Calculated properties

formula & symmetry & case & functional & remark & result \\
\hline
Cd$_{2}$SeTe & R3m, #160 & - & WC & - & formation energy -0.4 eV per atom \\
AlScO$_{3}$ & R3m, #160 & - & DFT-PBE & without LO-TO splitting & highest zone-center phonon 658 cm⁻¹ \\
Al$_{4}$Ba & I4/mmm, #139 & biaxially strained by +3% in the (001) plane & PBE+D3 & without LO-TO splitting & highest zone-center phonon 310 cm⁻¹ \\
NbNaCl$_{6}$ & - & 2D sheet & DFT-PBE & - & calculated band gap 2.4 eV \\
Zn2SeTe & P3m1 & - & PET-OMat-S+D3(BJ) (machine-learned potential) & - & shear modulus (Hill average) 21.04 GPa; Young's modulus (Hill average) 55.90 GPa; elastic constant C11 85.21 GPa; elastic constant C12 44.42 GPa; elastic constant C13 30.31 GPa; elastic constant C33 107.8 GPa \\
Al2AsSb & P3m1 & - & WC & doubtful: the gap is so narrow that the bands may be inverted & hole mass (harmonic mean over directions) 0.216 m_e \\
AlCoIrTi & P4mm, #99 & - & DFT-PBE & - & formation energy -0.7 eV per atom \\
Al$_{3}$Ti$_{2}$ & R$\bar{3}$m, #166 & - & DFT-PBEsol & without LO-TO splitting & highest zone-center phonon 327 cm⁻¹ \\
CsPbBrCl2 & P4/mmm & +0.75% uniaxial strain along [001] & DFT-PBEsol & - & volume 37 Å³ per atom \\
In$_{2}$Ag$_{3}$Au & P$\bar{6}$m2, #187 & biaxially strained by +1.2% in the (0001) plane & DFT (LDA) & - & density of states within about 0.2 eV of the Fermi level 0.225 states/eV per atom \\
Sn$_{2}$CuAu & R$\bar{3}$, #148 & - & DFT (LDA) & - & formation energy -0.1 eV per atom \\
SnGeTe$_{2}$ & Cm, #8 & - & MACE-MPA-0 (machine-learned potential) & - & volume 31 Å³ per atom \\
GaInSe$_{2}$ & P6$_{3}$mc, #186 & - & PET-OMat-S+D3(BJ) (machine-learned potential) & - & lowest optical phonon at the zone centre (negative if imaginary) 18.11 cm⁻¹ \\
Sn$_{5}$CdO$_{6}$ & Cmm2, #35 & - & rev-vdW-DF2 & - & calculated band gap 0.0 eV \\
CdMg$_{3}$ & P6$_{3}$/mmc, #194 & - & revPBE & doubtful: the k-mesh, or the interpolation on it, may be too coarse & density of states at the Fermi level 0.379 states/eV per atom \\
ReCaBa$_{2}$S$_{6}$ & I4/m, #87 & uniaxial strain ε = -1% along [001] & DFT-PBEsol & - & lattice constant a 6.877 Å; lattice constant c 10.08 Å; density 4.831 g/cm³; mean distance to the nearest neighbour 2.535 Å; shortest distance from S to its first shell of neighbours 2.339 Å; longest distance from S to its first shell of neighbours 2.356 Å \\